Relaxed structures from a DFT study of a regular O atom near the interface of amorphous Al2O3 on amorphous In3GaZn2O8

They can include metastable forms and reference structures, such as a clean host or a free molecule. Learned potentials proposed many of the starting structures, and made any amorphous part.

A reaction's end (Al52Ga10HIn30O158Zn20, charge +1), relaxed in HSE06:
271
Lattice="11 0 0 0 11 0 0 0 26.1985" pbc="T T T"
O 0.331 10.05 0.21
O 7.538 9.462 0.25
In 8.24 3.523 0.41
O 5.523 7.167 0.594
In 2.579 3.747 0.661
Zn 6.937 0.225 0.814
Zn 3.609 0.334 0.784
O 9.242 5.172 1.018
Ga 5.736 5.291 1.047
O 5.997 3.198 1.147
In 3.465 7.459 1.102
O 1.316 7.702 1.145
In 9.382 9.086 1.086
O 3.866 5.217 1.417
In 0.103 6.003 1.427
Zn 0.056 2.422 1.621
O 9.187 2.257 1.717
O 3.27 9.664 1.75
O 3.301 2.036 1.922
Zn 1.334 9.704 1.955
O 1.046 3.982 2.278
O 5.853 0.134 2.432
O 9.456 7.488 2.411
O 0.864 0.793 2.564
O 8.852 10.503 2.573
O 6.527 5.668 2.748
Zn 8.465 5.729 2.718
In 5.356 2.132 2.78
O 3.92 7.257 3.156
Zn 4.116 5.169 3.417
Ga 10.326 0.09 3.489
Ga 2.343 1.533 3.473
Zn 8.874 2.712 3.547
O 0.564 6.503 3.623
O 0.243 9.44 3.633
In 4.255 9.436 3.586
O 7.16 1.962 3.954
O 9.437 4.498 4.02
Ga 10.194 7.736 4.119
O 4.723 3.506 4.19
O 6.133 8.929 4.189
In 7.249 10.699 4.15
O 3.509 0.335 4.288
In 0.641 4.435 4.32
Zn 2.313 7.098 4.293
O 10.039 1.473 4.614
In 6.415 6.902 4.572
O 2.659 5.267 4.834
O 1.764 2.576 4.879
O 8.526 7.138 5.004
O 2.938 8.688 5.236
Zn 1.18 9.482 5.379
In 6.31 2.881 5.621
O 8.796 10.166 5.596
O 6.843 4.995 5.677
O 10.816 8.112 5.902
Zn 4.314 0.508 6.038
O 6.332 0.492 5.988
In 8.945 4.999 6.046
In 3.128 3.868 6.191
O 0.086 4.854 6.296
O 5.191 6.968 6.287
In 9.143 1.044 6.471
Zn 1.158 1.584 6.511
O 4.515 2.386 6.611
O 8.124 2.953 6.739
In 8.84 8.409 6.829
O 1.184 10.652 6.861
Zn 0.357 6.581 7.055
In 3.881 8.255 7.126
Zn 5.855 5.476 7.308
O 10.604 1.953 7.529
O 9.331 6.438 7.64
O 4.303 10.29 7.601
O 2.115 2.838 7.728
O 1.766 7.768 7.868
O 7.182 8.771 8.034
In 6.421 10.772 7.999
O 4.169 4.715 8.075
Ga 0.916 9.476 8.212
O 8.34 0.565 8.38
In 3.99 2.55 8.693
In 7.779 2.775 8.831
O 10.168 9.185 8.823
O 5.945 1.731 8.911
O 6.821 4.817 8.918
In 0.375 3.015 9.078
Zn 8.621 5.604 9.236
O 4.355 8.045 9.243
O 9.443 3.848 9.681
Zn 2.252 7.518 9.803
O 1.798 9.67 9.829
In 3.918 10.121 9.818
In 6.538 8.188 9.929
O 3.249 1.083 9.972
In 4.822 5.205 10.031
In 9.288 0.075 10.131
O 6.015 10.22 10.206
Ga 10.132 8.066 10.348
O 10.845 1.357 10.393
O 1.809 3.757 10.373
O 8.488 7.199 10.424
Zn 1.502 0.462 10.664
O 4.604 3.266 10.714
O 0.511 6.934 10.651
Zn 5.964 1.678 10.909
O 7.97 1.662 10.866
O 3.181 6.306 11.024
O 5.986 6.501 11.148
O 9.823 9.525 11.534
Ga 2.973 2.804 11.56
In 9.273 2.933 11.798
In 1.403 5.321 11.811
O 3.649 9.536 12.001
Zn 7.854 6.352 12.122
In 4.424 7.496 12.232
O 2.108 1.335 12.313
O 10.871 3.97 12.399
O 7.975 4.499 12.587
O 6.172 8.612 12.589
O 5.316 1.256 12.677
Zn 5.45 10.38 12.653
O 2.88 4.136 12.845
O 10.044 1.416 13.326
Ga 9.881 8.984 13.303
O 8.618 7.617 13.512
Ga 0.867 1.435 13.614
In 2.441 9.435 13.672
O 0.569 8.401 13.812
O 0.832 5.679 13.988
O 3.437 7.534 14.006
Al 10.976 4.182 14.117
Ga 5.869 2.046 14.201
O 5.683 3.892 14.237
Al 7.528 4.173 14.255
Zn 3.857 4.503 14.359
O 7.673 2.38 14.503
In 7.011 8.534 14.462
O 1.369 10.958 14.596
O 0.965 2.879 14.746
O 6.303 10.457 14.676
O 9.415 9.939 14.851
O 9.455 4.421 14.981
Al 0.697 7.064 14.959
In 9.155 1.101 15.2
O 7.307 5.662 15.342
O 3.082 9.37 15.734
O 5.213 1.592 15.932
O 4.08 5.798 15.918
Al 8.996 5.838 15.92
O 10.113 7.234 15.882
Al 3.617 7.623 15.851
O 5.724 7.694 15.932
O 1.899 6.86 16.198
Al 6.052 0.074 16.279
O 3.022 3.549 16.289
Al 9.872 8.964 16.285
Al 1.866 10.533 16.295
Al 5.809 5.845 16.383
Al 1.239 2.642 16.502
O 10.392 2.035 16.683
Al 2.373 5.189 16.712
O 7.777 0.343 16.815
O 2.079 1.157 16.903
O 8.13 8.875 16.865
H 7.989 9.905 16.907
Al 4.535 2.889 16.983
O 0.338 9.706 16.951
O 0.645 4.299 17.052
O 5.75 4.193 17.236
Al 9.795 3.529 17.433
O 5.476 9.845 17.403
O 8.896 5.098 17.509
Al 6.484 8.273 17.537
O 8.036 2.836 17.831
O 6.685 6.449 17.926
O 3.876 7.748 17.861
Al 7.285 4.415 18.118
O 2.595 10.267 18.223
Al 7.892 1.205 18.389
Al 4.077 9.405 18.378
O 4.211 2.053 18.479
O 2.547 5.309 18.457
Al 2.544 1.15 18.742
Al 0.855 9.626 18.709
O 1.423 2.583 18.833
Al 2.729 6.961 18.968
Al 1.111 4.376 19.108
O 6.446 0.597 19.184
O 10.183 3.48 19.211
O 1.345 7.997 19.163
O 6.763 8.536 19.28
O 10.178 9.1 19.299
O 9.328 0.865 19.363
O 0.029 5.753 19.441
O 0.793 0.22 19.579
Al 10.886 1.849 19.57
Al 7.207 6.806 19.702
O 7.495 4.764 19.854
Al 10.669 7.439 19.915
Al 5.066 1.559 19.998
Al 9.429 5.049 19.97
O 8.921 6.822 20.016
O 4.5 9.377 20.157
Al 6.346 9.998 20.332
Al 9.475 10.348 20.286
O 3.347 0.896 20.413
O 3.434 6.784 20.565
O 1.823 4.331 20.917
O 5.922 6.399 20.876
O 5.914 2.852 20.98
O 7.957 10.212 21.07
O 0.428 1.915 21.299
Al 6.109 4.649 21.347
Al 4.817 7.775 21.322
O 5.553 0.387 21.404
Al 0.935 0.203 21.502
Al 3.767 10.492 21.503
O 9.823 4.653 21.642
O 0.141 7.433 21.625
O 2.051 9.836 21.554
Al 2.928 5.513 21.668
O 10.39 10.423 21.762
O 6.146 8.814 21.969
Al 1.352 3.116 22.108
O 4.341 4.578 22.221
Al 6.501 1.693 22.328
Al 1.676 8.17 22.406
Al 0.091 5.77 22.54
O 3.599 8.296 22.586
O 8.156 2.311 22.708
Al 7.531 9.596 22.669
O 7.162 4.868 22.839
O 1.868 6.32 22.818
O 2.736 2.427 23.025
Al 8.806 4.125 22.997
O 0.614 4.066 23.346
O 3.954 10.931 23.302
O 1.001 0.422 23.445
Al 4.122 3.402 23.53
O 8.944 8.908 23.48
Al 10.415 10.001 23.455
O 7 0.097 23.563
O 5.564 2.39 23.697
O 9.775 5.897 23.762
Al 2.629 0.871 23.899
O 0.709 8.807 23.867
O 4.976 6.458 24.044
Al 6.512 5.772 24.24
Al 4.105 7.917 24.218
Al 8.548 1.539 24.278
Al 5.388 10.814 24.349
Al 9.204 7.386 24.425
O 9.814 0.329 24.576
O 9.33 3.366 24.614
O 7.511 7.124 24.842
O 5.349 9.109 24.812
Al 0.063 3.829 24.981
O 3.991 3.384 25.309
Al 0.515 0.589 25.375
O 2.78 8.043 25.351
O 2.33 0.605 25.569
Al 5.671 2.581 25.599
O 6.566 4.626 25.585
Al 0.98 8.399 25.631
O 7.446 1.795 25.654
O 5.174 0.763 25.835
O 10.221 7.774 25.799
Al 6.505 8.218 25.821
O 0.437 2.31 25.861
O 1.011 4.923 25.984

A reaction's end (Al52Ga10HIn30O158Zn20, charge +1), relaxed in HSE06:
271
Lattice="11 0 0 0 11 0 0 0 26.1985" pbc="T T T"
O 7.544 9.468 0.249
O 0.34 10.062 0.209
In 8.248 3.522 0.407
O 5.535 7.178 0.61
In 2.589 3.745 0.659
Zn 6.936 0.229 0.803
Zn 3.614 0.332 0.773
O 9.255 5.167 1.023
Ga 5.745 5.297 1.046
O 6.005 3.193 1.143
In 3.47 7.458 1.098
O 1.319 7.709 1.144
In 9.389 9.094 1.081
O 3.876 5.215 1.42
In 0.11 6.008 1.422
Zn 0.066 2.417 1.615
O 9.196 2.252 1.711
O 3.277 9.665 1.746
O 3.31 2.03 1.921
Zn 1.34 9.71 1.95
O 1.061 3.97 2.281
O 5.861 0.127 2.431
O 9.463 7.49 2.402
O 0.872 0.792 2.57
O 8.862 10.5 2.58
Zn 8.473 5.728 2.715
In 5.364 2.128 2.773
O 6.535 5.661 2.752
O 3.927 7.254 3.154
Zn 4.12 5.159 3.419
Ga 10.335 0.091 3.493
Ga 2.353 1.531 3.474
Zn 8.882 2.706 3.539
O 0.569 6.495 3.617
O 0.25 9.438 3.63
In 4.266 9.435 3.574
O 7.168 1.957 3.949
O 9.443 4.491 4.017
Ga 10.202 7.733 4.107
In 7.259 10.695 4.143
O 4.724 3.492 4.194
O 6.135 8.929 4.206
O 3.516 0.329 4.29
In 0.648 4.426 4.316
Zn 2.319 7.088 4.281
O 10.044 1.472 4.62
In 6.42 6.896 4.567
O 2.665 5.259 4.842
O 1.772 2.566 4.888
O 8.532 7.133 4.993
O 2.941 8.682 5.224
Zn 1.185 9.479 5.372
In 6.315 2.871 5.616
O 8.802 10.168 5.598
O 6.85 4.98 5.676
O 10.824 8.103 5.892
Zn 4.323 0.499 6.034
O 6.344 0.499 5.988
In 8.949 4.989 6.038
In 3.127 3.852 6.198
O 0.089 4.838 6.295
O 5.187 6.935 6.274
In 9.143 1.043 6.476
Zn 1.16 1.574 6.519
O 4.524 2.373 6.624
O 8.119 2.942 6.758
In 8.855 8.405 6.814
O 1.203 10.64 6.861
Zn 0.359 6.568 7.045
In 3.876 8.232 7.096
Zn 5.853 5.448 7.304
O 10.606 1.935 7.542
O 9.326 6.428 7.626
O 4.332 10.269 7.599
O 2.116 2.825 7.744
O 1.762 7.754 7.859
O 7.17 8.777 7.984
In 6.429 10.773 7.989
O 4.17 4.686 8.082
Ga 0.907 9.461 8.204
O 8.338 0.557 8.397
In 3.994 2.517 8.7
In 7.773 2.763 8.848
O 10.158 9.168 8.799
O 6.812 4.811 8.928
O 5.943 1.689 8.966
In 0.37 3.006 9.09
Zn 8.638 5.578 9.221
O 4.359 7.994 9.185
O 9.441 3.835 9.694
Zn 2.219 7.502 9.798
In 6.517 8.093 9.818
O 1.789 9.645 9.823
In 3.913 10.069 9.792
O 3.267 1.032 9.952
In 4.788 5.21 10.03
In 9.29 0.085 10.152
Ga 10.105 8.068 10.339
O 6.014 10.093 10.301
O 10.866 1.343 10.401
O 1.78 3.788 10.388
O 8.467 7.183 10.383
O 0.477 6.927 10.637
Zn 1.527 0.454 10.663
O 4.584 3.262 10.738
O 7.97 1.679 10.882
Zn 5.96 1.759 10.973
O 3.16 6.309 11.021
O 5.963 6.513 11.145
O 9.784 9.522 11.52
Ga 2.933 2.86 11.572
In 9.259 2.943 11.844
In 1.368 5.357 11.848
O 3.665 9.492 11.961
Zn 7.86 6.347 12.096
O 2.125 1.367 12.309
In 4.403 7.452 12.283
O 10.847 3.995 12.443
Zn 5.565 10.271 12.389
O 7.945 4.502 12.607
O 5.471 1.127 12.732
O 6.115 8.516 12.836
O 2.876 4.172 12.858
O 10.056 1.441 13.345
Ga 9.873 8.986 13.304
O 8.672 7.565 13.46
Ga 0.882 1.48 13.615
In 2.462 9.461 13.654
O 0.584 8.44 13.759
O 0.831 5.715 13.988
O 3.356 7.515 14.016
Ga 5.93 2.016 14.24
Al 10.949 4.237 14.166
O 5.682 3.851 14.264
Al 7.536 4.202 14.295
Zn 3.843 4.459 14.394
O 7.725 2.405 14.53
In 7.043 8.205 14.611
O 1.375 10.986 14.57
H 7.561 10.498 14.701
O 0.93 2.909 14.777
O 9.353 9.99 14.813
O 6.603 10.396 14.829
Al 0.727 7.123 14.944
O 9.42 4.503 15.03
In 9.264 1.195 15.279
O 7.257 5.742 15.341
O 3.056 9.377 15.722
O 10.174 7.288 15.841
O 4.026 5.755 15.921
Al 3.592 7.621 15.868
O 5.293 1.524 15.962
Al 8.971 5.978 15.958
O 5.567 7.652 15.996
O 1.89 6.875 16.217
O 3.021 3.524 16.306
Al 9.726 8.995 16.291
Al 1.829 10.535 16.274
Al 5.734 5.83 16.436
Al 6.237 0.092 16.468
Al 1.254 2.667 16.546
O 8.042 8.451 16.599
Al 2.361 5.198 16.721
O 7.934 0.428 16.85
O 10.428 2.102 16.764
O 2.063 1.151 16.892
O 0.261 9.747 16.923
Al 4.551 2.85 16.966
O 0.649 4.348 17.044
O 5.755 4.162 17.225
Al 9.815 3.633 17.442
O 5.493 9.825 17.407
O 8.892 5.191 17.533
Al 6.523 8.256 17.516
O 8.075 2.921 17.859
O 3.822 7.753 17.873
O 6.608 6.397 17.982
Al 7.277 4.479 18.135
O 2.579 10.264 18.206
Al 7.96 1.279 18.4
Al 4.066 9.403 18.352
O 4.209 2.032 18.46
O 2.54 5.322 18.469
Al 2.537 1.142 18.726
Al 0.815 9.649 18.668
O 1.442 2.608 18.803
Al 2.682 6.982 18.974
O 6.469 0.635 19.118
Al 1.11 4.403 19.13
O 10.224 3.537 19.22
O 1.31 8.034 19.167
O 6.809 8.546 19.255
O 10.141 9.133 19.281
O 9.347 0.936 19.421
O 0.037 5.793 19.466
O 0.798 0.24 19.559
Al 10.908 1.887 19.557
Al 7.204 6.82 19.721
O 7.503 4.785 19.886
Al 10.655 7.479 19.925
Al 5.076 1.573 19.973
Al 9.436 5.083 19.989
O 8.917 6.846 20.048
O 4.514 9.389 20.134
Al 6.362 10.006 20.294
Al 9.478 10.389 20.283
O 3.349 0.909 20.403
O 3.412 6.811 20.565
O 1.829 4.346 20.923
O 5.911 6.417 20.887
O 5.913 2.866 20.971
O 7.958 10.241 21.058
O 0.457 1.931 21.285
Al 6.116 4.665 21.346
Al 4.808 7.797 21.306
O 5.572 0.401 21.361
Al 0.95 0.216 21.482
Al 3.782 10.512 21.48
O 0.139 7.461 21.637
O 2.069 9.851 21.553
O 9.834 4.667 21.654
Al 2.932 5.531 21.669
O 10.405 10.436 21.751
O 6.15 8.829 21.948
Al 1.365 3.128 22.113
O 4.346 4.597 22.223
Al 6.506 1.705 22.314
Al 1.684 8.186 22.401
Al 0.096 5.788 22.544
O 3.608 8.299 22.59
Al 7.534 9.609 22.65
O 8.161 2.323 22.703
O 7.165 4.879 22.845
O 1.869 6.336 22.821
O 2.749 2.439 23.025
Al 8.811 4.136 23
O 3.975 10.947 23.28
O 1.01 0.44 23.436
O 0.626 4.077 23.351
Al 10.422 10.011 23.441
O 7 0.105 23.547
Al 4.133 3.417 23.529
O 8.947 8.921 23.466
O 5.573 2.402 23.691
O 9.782 5.908 23.77
Al 2.642 0.876 23.883
O 0.719 8.828 23.867
O 4.974 6.453 24.082
Al 6.519 5.779 24.247
Al 4.109 7.918 24.219
Al 8.556 1.547 24.269
Al 5.396 10.816 24.34
Al 9.207 7.402 24.417
O 9.822 0.337 24.566
O 9.339 3.371 24.613
O 7.515 7.136 24.84
O 5.352 9.113 24.809
Al 0.073 3.834 24.981
O 4.004 3.389 25.31
Al 0.528 0.594 25.358
O 2.784 8.051 25.353
O 2.345 0.603 25.554
O 7.453 1.798 25.646
Al 5.679 2.581 25.593
O 6.583 4.636 25.594
Al 0.985 8.411 25.627
O 5.182 0.763 25.828
O 10.225 7.788 25.793
Al 6.507 8.224 25.821
O 0.452 2.313 25.858
O 1.021 4.925 25.989
